DFT results

Crystal, Symmetry, System, Method, Remark, Density of states within about 0.2 eV of the Fermi energy [states/eV per atom]
tetragonal InLaMg2Si(100) slab, I4mm, 6.6 Å thin film, mBEEF, doubtful, 0.709
tetragonal ZrHf4C5, I4/mmm, -, r2SCAN+SOC, -, 0.113
hexagonal Zr6GeBi2(10-10) slab, P-62m, 19.8 Å thin film, DFT (PBEsol), -, 0.694
TaAlSi, P3212, -, rev-vdW-DF2, -, 0.434